Crystal; Space group; Functional; Bulk modulus B [GPa]
PdMoTa2; P4/mmm; DFT-PBEsol; 231
CoHfGe2; P4/nmm; PET-OMat-S (machine-learned potential); 131
Y2STeSe; Cm; MACE-MPA-0+D3(BJ) (machine-learned potential); 28
Ba2CdP2; Ibam; PET-OMat-S (machine-learned potential); 40
AlNiIrY2; Imm2; DFT-PBEsol; 116
Sc2Pt10SbAs; I4/mmm; DFT-PBEsol; 205
Sc2SbBi; P63/mmc; DFT-PBEsol; 68
ZnAu3Y4; P4/mmm; PET-OMat-S (machine-learned potential); 74
NbCo2B2; Cmc21; SevenNet-l3i5 (machine-learned potential); 270
La8SbPTe6; C2/m; PET-MAD-S 1.6 (machine-learned potential); 56
SnPb4STe4; Cm; PET-OMAD-S (machine-learned potential); 43
Sn3Si5Ge8; R3m; MACE-MPA-0 (machine-learned potential); 64
ordered Cd0.5Hg0.5S0.25Te0.75; Cm; PET-OMAD-S (machine-learned potential); 43
Pt4Ti3Si4; Immm; DFT-r2SCAN; 201
MgZnPbSnTe4; P2/m; DFT-PBEsol; 50
Co6Rh3IrRu4; Pm; PET-OMat-S (machine-learned potential); 207
PdMgSrSi2; I-4m2; DFT-PBEsol; 82
Al2Ga2NP3; R3m; DFT-PBEsol; 98
TiTaMoCo; F-43m; DFT-PBEsol; 218
In2AlGaCo3; C2/m; SevenNet-l3i5 (machine-learned potential); 133
RhNi5Cu6; P2/m; SevenNet-l3i5 (machine-learned potential); 159
GaPd6Ca2; C2/m; PET-MAD-S 1.6 (machine-learned potential); 105
InRh2Ta2; I4/mmm; PET-OMat-S (machine-learned potential); 152
CsClF6; R-3; SevenNet-l3i5 (machine-learned potential); 12